amorphous InGaZnO4, O atom (bonded to 2 In and 1 Ga; to 2 In and 2 Ga without the defect; 3.17 Å from the defect) at an O vacancy (charge +2; the missing O was bonded to 1 In, 1 Ga and 1 Zn; nearest metals In at 2.1 Å, Zn at 2.2 Å, Ga at 2.4 Å, Zn at 2.9 Å and Zn at 3.0 Å); DFT-r2SCAN (remark: not checked against measurements; a learned potential made the glass; without the cell's charged background, about 0.2 eV higher per unit of positive charge; with the core hole its sign may differ); initial-state O 1s binding-energy shift (relative to its element's mean in the defect-free film): -0.06 eV; initial-state O 1s binding-energy shift (relative to the same atom without the defect): 0.04 eV